First-principles data

Formula & System & Theory & Remark & Average O-Ti bond length to the surface [Å] & Mean Bader charge summed over the atoms of a molecule's largest adsorbed fragment [e] & Change in the surface-normal dipole moment per cell compared with the uninhibited surface, positive if its positive end is on the vacuum side [e Å] \\
\hline
pristine TiN(100) & full inhibitor layer of acetylacetone (enol) (bound by Hacac → C5H7O2* + ½ H2), 1.78 nm² surface unit cell, packing density 3.4 molecules/nm² & r2SCAN+rVV10 & its electronic state is in doubt & 1.98 & -0.82 & 0.19 \\